DFT results

TiZrN2 [P-6m2]
functional: r2SCAN+SOC
formation energy from the elements: -1.80 eV atom⁻¹

GaAl4Sb5 [Imm2]
functional: HSE06@PBE
calculated minimum direct band gap: 1.735 eV
measured: Al0.8Ga0.2Sb (alloy, F-43m): band gap 1.49 eV (300 K, cast ingot, p-type 8.6e17 to 2.8e18 cm-3, optical)

ZrSe2 [P-3m1, no. 164], -3% uniaxial strain along [11-20]
functional: DFT-LDA
lowest optical phonon frequency at Γ (imaginary shown as negative): 113.1 1/cm

Zr3Si3P8 [P-6, no. 174], at 20 GPa
functional: DFT-LDA
density of states within about 0.4 eV of the Fermi energy: 0.353 states/eV per atom

AuAg3 [R-3m, no. 166]
functional: PET-OMat-S (machine-learned potential)
volume: 17.8 Å^3/atom

MnNiAs2 [P-3m1, no. 164], -1.2% biaxial strain in the (0001) plane
functional: GGA-PBE
remark: not the ground state
a-axis lattice constant: 3.531 Å
c-axis length: 5.476 Å
crystal density: 7.401 g/cm3
avg. NN distance rNN: 2.441 Å
shortest Ni nearest-neighbour distance: 2.427 Å
largest Ni–ligand distance in the first coordination shell: 2.738 Å

GeSnSSe [R3m, no. 160], +2% biaxial strain in the (0001) plane
functional: HSE
calculated bandgap energy: 0.32 eV

BaAl2ZrO6 [P21/m]
functional: GGA-PBE
remark: doubtful: it includes the strain energy of another functional's geometry
formation energy from the elements: -2.85 eV atom⁻¹

LaLuSc2O6 [P-3m1]
functional: r²SCAN
calculated bandgap energy: 3.57 eV

GeHf3O8 [C2, no. 5]
functional: rVV10
calculated minimum direct band gap: 4.168 eV

In2GaAs3 [I-4m2], -1.5% biaxial strain in the (001) plane
functional: PBE+D3
strain energy: 3.089 meV atom⁻¹
average in-plane normal stress (+ tensile, − compressive): -1.244 GPa

CHfSiO6 [P1, no. 1], +3% biaxial strain in the (100) plane
functional: GGA-PBEsol
a-axis lattice constant: 4.273 Å
unit cell dimension b: 5.186 Å
c-axis length: 5.418 Å
crystal density: 4.738 g/cm3
avg. NN distance rNN: 1.528 Å
shortest C nearest-neighbour distance: 1.334 Å